Calculated properties

| compound | space group | case | functional | calculated electronic band gap [eV] | expt. |
|---|---|---|---|---|---|
| (100)-oriented YRhPO surface | No. 129 | film thickness 5.9 Å | DFT-LDA | 0.0 | - |
| Pt3Ni7 | No. 25 | - | HSE06 hybrid DFT | 0.0 | - |
| LaPdGe2Si | No. 107 | - | HSE12s | 0.0 | - |
| (11-20)-oriented CsLiTlBi surface | No. 160 | film thickness 9.8 Å | DFT (PBEsol) | 0.4 | - |
| Ta4CoIr3Ge4 | No. 160 | - | HSE06 hybrid DFT | 0.0 | - |
| ScSnTe | No. 129 | - | HSE06 hybrid DFT | 0.0 | - |
| Co4NiIn5 | No. 123 | - | HSE12 | 0.0 | - |
| LaPd5Ag2 | I4/mmm | (100) surface, 10.4 Å film | DFT (PBEsol) | 0.0 | - |
| (10-10)-oriented 4H-silicon carbide surface | - | H-capped slab of thickness 10.7 Å | HSE06 hybrid DFT | 3.6 | bulk SiC (4H, P63mc): band gap 3.3 eV (approximate) |
| Au3Ag2CuIn2 | No. 8 | - | HSE06 hybrid DFT | 0.0 | - |
| MgZn2Hg2Se2Te3 | P1 | - | r2SCAN meta-GGA | 0.8 | - |
| Mg4SiGeO8 | No. 156 | - | PBEsol0 | 6.7 | - |
| (0001)-oriented Ag6Al surface | No. 148 | film thickness 11.6 Å | HSE06 hybrid DFT | 0.0 | - |
| (100)-oriented LaPtBN surface | No. 129 | film thickness 9.5 Å | rMS-RPBEl | 0.0 | bulk LaPtBN (P4/nmm): band gap 0 eV (a metal, no gap) |
| (110)-oriented NbV2Mo surface | No. 123 | film thickness 4.3 Å | HSE12 | 0.0 | - |
| (100)-oriented Pb4Se3Te surface | No. 44 | film thickness 15.5 Å | r2SCAN meta-GGA | 0.8 | - |
| FePd2Au | No. 123 | - | BLYP | 0.0 | - |
| TiPd3Zn4 | No. 123 | - | BEEF-vdW | 0.0 | - |
| (110)-oriented Pd4CuAl3 surface | No. 123 | film thickness 4.3 Å | HSE06 hybrid DFT | 0.0 | - |
| WHfTe4 | No. 8 | - | rVV10 | 0.0 | - |
| Mg4IrPtAl2 | No. 187 | - | SG4 | 0.0 | - |
| (110)-oriented ScHfCo2 surface | No. 123 | film thickness 4.4 Å | PBEsol+SOC | 0.0 | - |
| Hf2Zr3S7Se3 | No. 8 | - | HSE06+D3 | 1.4 | - |
| PdAuIn | No. 166 | - | rev-vdW-DF2 | 0.0 | - |